Pd3 Pt1 (No. 65); DFT-PBEsol; near-Fermi-level density of states (DOS, window half-width ≈ 0.2 eV): 1.990 states/eV per atom; ⟨v_F⟩: 2.737 10⁵ m/s; Hill-averaged shear modulus G_H: 63.10 GPa; Young's modulus (Voigt–Reuss–Hill average): 173.2 GPa; Poisson's ratio (Hill): 0.373; aggregate compressional wave velocity V_P: 4.615 km s⁻¹
Ir1 Pd1 (No. 141); SevenNet-0 (machine-learned potential); Hill-averaged shear modulus G_H: 51.93 GPa; Young's modulus (Voigt–Reuss–Hill average): 144.9 GPa; elastic stiffness constant C11: 282.3 GPa; elastic stiffness constant C12: 192.5 GPa; elastic stiffness constant C13: 217.7 GPa; elastic stiffness constant C33: 247.8 GPa